Computed values

crystal & space group & measured & method & remark & ΔEf [eV atom⁻¹] \\
\hline
cubic perovskite strontium metasilicate & - & SrSiO3 (C2/c): formation enthalpy -1633.9 kJ/mol, or -3.3868 eV/atom (298 K) & optPBE-vdW & - & -2.93 \\
Pt₃Zn & #187 & - & r2SCAN+rVV10 & - & -0.27 \\
Mo2Ge & P-3m1 & - & SevenNet-l3i5 (machine-learned potential) & - & -0.08 \\
YBiS₂Se & #10 & - & HSE06+D3(BJ) & - & -1.38 \\
La₄Cu₃Ge & #25 & - & TM & doubtful: it includes the strain energy of another functional's geometry & -0.28 \\
RuAu3 & Cmmm & - & vdW-DF2 & - & 0.33 \\
LiZrIrSn & #216 & - & DFT-PBEsol & - & -0.80 \\
LaCu₂Al & #166 & - & hybrid DFT (HSE06) & - & -0.36 \\
BiP₃O₄F₄ & #1 & - & rVV10 & - & -1.95 \\
CaPb2SnTe4 & P2/m & - & WC & - & -0.66 \\
CoAsS₄ & #12 & - & r2SCAN+rVV10 & - & -0.36 \\
ZnCd₃Te₄ & #160 & - & r2SCAN+rVV10 & doubtful: it includes the strain energy of another functional's geometry & -0.50 \\